DFT results

At the RPBE level, C at the asymmetric 61.9° grain boundary (1 -5 5)/(-7 -1 1) (Σ17) in fluorite CoSi2 (lowest arrangement found, 3.96 solute atoms per nm²) (remark: not checked against measurements; a lower structure may exist) shows a segregation energy averaged over the solute atoms (from the most favourable site in bulk CoSi<sub>2</sub>, negative for binding) of -1.46 eV.